Calculated properties

r²SCAN run on Fr3ScF6 (I4/m) finished: average volume per atom = 23.1 Å^3/atom
PET-MAD-S 1.6 (machine-learned potential) run on PbAgBrCl2 (Pm) finished: average volume per atom = 33.5 Å^3/atom